First-principles data

According to HSE06 on r2SCAN geometries, a Ga atom (bonded to 4 O; 2.55 Å from the defect) at interstitial H (charge -1; as H on metal; nearest metals Zn at 1.6 Å, In at 1.8 Å, Ga at 2.5 Å, Zn at 3.0 Å and In at 3.2 Å) in amorphous phase of InGaZnO4 (270 K/ps quench) (remark: such values missed their lab check; a learned potential made the glass; usually not the lowest form at this charge) has a ⁷¹Ga quadrupole coupling C_Q (eQV_zz/h) of 19.0 MHz.